DFT results

Within r²SCAN, Mg₃Y₄ (I4/mmm) is found to have a K_0 of 42 GPa. YNbPt6 (P4/mmm) was studied in r²SCAN, where its K_0 equals 221 GPa. GaMg₅Y₆ (Cmmm) was studied in r²SCAN, where its K_0 equals 47 GPa. Within r²SCAN, Al₈Pd₃Y₃ (C2/m) is found to have a K_0 of 103 GPa. CSb₂Sc₂Ti₂ (I4/mmm) was studied in r²SCAN, where its K_0 equals 94 GPa. Within r²SCAN, BaAg2S2 (I4/mmm) is found to have a K_0 of 60 GPa. Within r²SCAN, C₂OSc₆ (C2/m) is found to have a K_0 of 95 GPa. Within r2SCAN+rVV10, C₆H₆ClO₂PSn (P1̄) is found to have a K_0 of 15 GPa. Cu₂GaPt (P4/mmm) was studied in r²SCAN, where its K_0 equals 179 GPa. Within r²SCAN, Ti2MoCo (Fm-3m) is found to have a K_0 of 171 GPa. Within r²SCAN, scandium monogermanide (ScGe) (Cmcm) is found to have a K_0 of 98 GPa. Within r2SCAN+U, Sr3Fe2RuO9 (P4/mmm) is found to have a K_0 of 162 GPa. Within r2SCAN+U, Co2FeF6 (P42/mnm) is found to have a K_0 of 115 GPa. Ga₂NiSe₄ (P3̄m1) was studied in r2SCAN+rVV10, where its K_0 equals 40 GPa. Within r²SCAN, Dy2TiO5 (Pnma) is found to have a K_0 of 152 GPa. Within r²SCAN, B₂ErOs (Pnma) is found to have a K_0 of 224 GPa.